Simulation summary

Q: What does PBE0-D3(BJ) give for gaseous GaMe2(StBu)?
A: The dipole moment is 1.76 D, the HOMO energy is -6.73 eV, the calculated HOMO-LUMO gap is 6.23 eV, the zero-point energy is 513.3 kJ/mol, the standard entropy at 298 K is 474 J/(mol K) and the harmonic wavenumber of the strongest infrared band is 3042 cm-1.

Task: estimate the r2SCAN on r2SCAN+rVV10 geometries result for intact adsorbed NH3 on pristine NiAl(110) (1.08 nm⁻² coverage).
Answer: work function with the adsorbate 3.74 eV